Computed values

Mn substituting for Cu (site 2 of 2) in CaMg6Cu6 [C2/m] (1 in 12) was studied in r2SCAN meta-GGA, where its substitutional energy equals 0.3 eV.